Computed values

Crystal	Space group	Case	Method	Result
La3MnN5	I4/mcm, no. 140	double counting: following, kelvin: 600	PBEsol+DMFT at 600 K, paramagnetic	paramagnet's gap by DMFT 0.0 eV; mass enhancement by DMFT 1.5; electronic heat capacity coefficient γ by DMFT, per formula unit 24.0 mJ/(mol K²); paramagnet's largest lasting local moment along one axis by DMFT 0.7 μB; largest instantaneous local moment along one axis by DMFT 1.89 μB
VCrIr6	Fm-3m, no. 225	double counting: fixed, kelvin: 600	PBEsol+DMFT at 600 K with a fixed double counting, paramagnetic	paramagnet's gap by DMFT 0.0 eV; mass enhancement by DMFT 1.6; electronic heat capacity coefficient γ by DMFT, per formula unit 33.4 mJ/(mol K²); paramagnet's largest lasting local moment along one axis by DMFT 1.2 μB; largest instantaneous local moment along one axis by DMFT 2.31 μB
HgVCl3	Cmcm, no. 63	double counting: fixed, kelvin: 600	PBEsol+DMFT at 600 K with a fixed double counting, paramagnetic	paramagnet's gap by DMFT 0.0 eV; paramagnet's largest lasting local moment along one axis by DMFT 2.6 μB; largest instantaneous local moment along one axis by DMFT 2.82 μB
CrCl2	Pnnm, no. 58	u: 5.7, double counting: following, kelvin: 600	PBEsol+DMFT at 600 K with U = 5.7 eV, paramagnetic	paramagnet's gap by DMFT 2.1 eV; paramagnet's largest lasting local moment along one axis by DMFT 4.0 μB; largest instantaneous local moment along one axis by DMFT 4.01 μB
Li2AgF6	P4_2/mnm, no. 136	double counting: following, kelvin: 600	PBEsol+DMFT at 600 K, paramagnetic	paramagnet's gap by DMFT 0.0 eV; mass enhancement by DMFT 3.2; electronic heat capacity coefficient γ by DMFT, per formula unit 19.5 mJ/(mol K²); paramagnet's largest lasting local moment along one axis by DMFT 0.7 μB; largest instantaneous local moment along one axis by DMFT 1.16 μB
Sr2FeO4	Cmce, no. 64	double counting: following, kelvin: 600	PBEsol+DMFT at 600 K, paramagnetic	paramagnet's gap by DMFT 0.0 eV; paramagnet's largest lasting local moment along one axis by DMFT 3.8 μB; largest instantaneous local moment along one axis by DMFT 3.93 μB
LaCo2As2	I4/mmm	double counting: fixed, kelvin: 600	PBEsol+DMFT at 600 K with a fixed double counting, paramagnetic	paramagnet's gap by DMFT 0.0 eV; mass enhancement by DMFT 1.9; electronic heat capacity coefficient γ by DMFT, per formula unit 44.5 mJ/(mol K²); paramagnet's largest lasting local moment along one axis by DMFT 0.5 μB; largest instantaneous local moment along one axis by DMFT 1.44 μB
MnCo3C	Pm-3m, no. 221	double counting: fixed, kelvin: 600	PBEsol+DMFT at 600 K with a fixed double counting, paramagnetic	paramagnet's gap by DMFT 0.0 eV; paramagnet's largest lasting local moment along one axis by DMFT 4.0 μB; largest instantaneous local moment along one axis by DMFT 4.06 μB